## Be/O co-substituted wurtzite Al0.67Sc0.33N (4.17% of cation sites Be, 4.17% of anion sites O), fully relaxed Al30Sc16Be2N46O2 supercell, one special quasi-random structure
r2SCAN+rVV10 results
effective coordination number of aluminum: 4.0
mean bond distance of Al to its bonded neighbours: 1.902 angstrom
effective coordination number of scandium: 4.0
mean bond distance of Sc to its bonded neighbours: 2.072 angstrom
effective coordination number of beryllium: 2.9
mean bond distance of Be to its bonded neighbours: 1.720 angstrom